{"compound": "CuAgIn12Bi2", "space_group": "I4/mmm", "method": "GAM", "remark": "doubtful: the cell and its end members may not have kept one structure", "E_mix (ref. AgIn6Bi and CuIn6Bi, both P4/mmm) [meV per atom]": -0.452}